Calculated properties

FeCdIn8 in C222 (+1.8% shear strain between [010] and [100]) was studied in DFT-PBEsol, where its total magnetic moment per atom equals 0.17 μB/atom.